{"compound": "Ti3MoN2", "space_group": "Imm2", "system": "(010) surface, 6.2 Å film", "method": "PET-OMAD-S (machine-learned potential)", "surface energy per unit area [J/m^2]": 1.99}